Task: estimate the r²SCAN+rVV10//rev-vdW-DF2 result for gaseous Mg2(thd)2(dmamp)2 in the saturated vapor over solid Mg2(thd)2(dmamp)2 (molecular crystal, space group P-1, 1 formula unit per primitive cell) (remark: the same calculation in rev-vdW-DF2 missed its lab check on differences between like compounds; melting and decomposition are ignored; a very soft mode may overstate the entropy and pressure).
Answer: vapor mole fraction yi at P_sat = 1 Torr 1

Task: estimate the rev-vdW-DF2 result for gaseous Mg2(C8H11N2)2(tBu)2 in the saturated vapor over solid Mg2(C8H11N2)2(tBu)2 (C8H11N2 has SMILES CC(C)N=Cc1ccc[n-]1) (molecular crystal, space group P-1, 1 formula unit per primitive cell) (remark: this method missed its lab check on differences between like compounds; melting and decomposition are ignored; this method overstates metal-organics' vapor pressures, on average over tenfold; this functional's sublimation energies depend on the pseudopotentials).
Answer: vapor mole fraction yi at P_sat = 1 Torr 0.089

Task: estimate the r²SCAN-D4//rev-vdW-DF2 result for gaseous Cu2(C6H6F9O3P)4(O2CCF3)2 in the saturated vapor over solid Cu2(C6H6F9O3P)4(O2CCF3)2 (C6H6F9O3P has SMILES FC(F)(F)COP(OCC(F)(F)F)OCC(F)(F)F) (molecular crystal, space group P21/c, 2 formula units per primitive cell, an ordered model of a disordered crystal) (remark: the same calculation in rev-vdW-DF2 missed its lab check on differences between like compounds; melting and decomposition are ignored; this method overstates metal-organics' vapor pressures, on average over tenfold; a very soft mode may overstate the entropy and pressure).
Answer: vapor mole fraction yi at P_sat = 1 Torr 0.16

Task: estimate the r²SCAN-D4//rev-vdW-DF2 result for gaseous GaC6H16N in the saturated vapor over solid Ga2(NiPr2)2H4 (molecular solid, space group: C2/c, formula units per primitive cell: 2, packing: hypothetical, from the Al analog) (remark: the same calculation in rev-vdW-DF2 missed its lab check on differences between like compounds; melting and decomposition are ignored; this method overstates metal-organics' vapor pressures, on average over tenfold; a very soft mode may overstate the entropy and pressure).
Answer: vapor mole fraction yi at P_sat = 1 Torr 0.0068

Task: estimate the r²SCAN+rVV10//rev-vdW-DF2 result for gaseous BaC18H38N8 in the saturated vapor over solid Ba2(C9H19N4)4 (C9H19N4 has SMILES CC(=CC(C)=NN(C)C)[N-]N(C)C) (molecular solid, space group: P1̄, formula units per primitive cell: 1) (remark: the same calculation in rev-vdW-DF2 missed its lab check on differences between like compounds; melting and decomposition are ignored; a very soft mode may overstate the entropy and pressure).
Answer: vapor mole fraction yi at P_sat = 1 Torr 1

Task: estimate the r²SCAN-D4//rev-vdW-DF2 result for gaseous AgC17H34O2P in the saturated vapor over solid Ag2(thd)2(PEt3)2 (P1̄ molecular crystal with 2 formula units in the primitive unit cell) (remark: the same calculation in rev-vdW-DF2 missed its lab check on differences between like compounds; melting and decomposition are ignored; this method overstates metal-organics' vapor pressures, on average over tenfold; a very soft mode may overstate the entropy and pressure).
Answer: vapor mole fraction yi at P_sat = 1 Torr 1

Task: estimate the rev-vdW-DF2 result for gaseous GaC4Cl2H10N in the saturated vapor over solid Ga2(NHtBu)2Cl4 (P21/c molecular crystal with 2 formula units in the primitive unit cell) (remark: this method missed its lab check on differences between like compounds; melting and decomposition are ignored; this method overstates metal-organics' vapor pressures, on average over tenfold; a very soft mode may overstate the entropy and pressure; this functional's sublimation energies depend on the pseudopotentials).
Answer: vapor mole fraction yi at P_sat = 1 Torr 9.9e-07

Task: estimate the PBE0-D4//rev-vdW-DF2 result for gaseous Zn4(C5H9O2)4(Et)4 in the saturated vapor over solid Zn4(C5H9O2)4(Et)4 (C5H9O2 has SMILES [O-]CC1CCCO1) (molecular crystal, space group I41/a, 2 formula units per primitive cell) (remark: the same calculation in rev-vdW-DF2 missed its lab check on differences between like compounds; melting and decomposition are ignored; this method overstates metal-organics' vapor pressures, on average over tenfold).
Answer: vapor mole fraction yi at P_sat = 1 Torr 0.94